DFT results

With r2SCAN+rVV10, we obtain for KY2AgSe4 (No. 63) an energy above hull of 24 meV/atom, a cohesive energy of 4.67 eV/atom and a density of 5.05 g/cm³.
Calculations on CaGeF (No. 166) with r2SCAN yield an energy above hull of 55 meV/atom, a cohesive energy of 4.63 eV/atom and a density of 3.98 g/cm³.